MgB$_4$ [No. 62], point defect Cu$_{\mathrm{Mg}}$, on 1 of 8 sublattice sites | LDA (remark: doubtful: it includes the strain energy of another functional's geometry) | ΔE$_{sub}$: 1.78 eV
fct CoPt, point defect Au$_{\mathrm{Co}}$, on 1 of 16 sublattice sites | PBEsol+DMFT | max. long-lived d moment (PM state): 1.567 μB | maximum short-time (τ = 0) d-shell moment: 1.903 μB
SnGe$_8$Si$_3$ [No. 8], point defect V$_{\mathrm{Ge}}^{0}$ (site 6 of 8), 24-site supercell, all Δμ = 0 relative to the elemental phases | LDA (remark: doubtful: it includes the strain energy of another functional's geometry) | energy of formation: 2.38 eV
GeTiTe3, neutral Te vacancy in a sheet, 30-atom cell, from the pure elements | HSE06 (remark: doubtful: it includes the strain energy of another functional's geometry) | energy of formation: -1.34 eV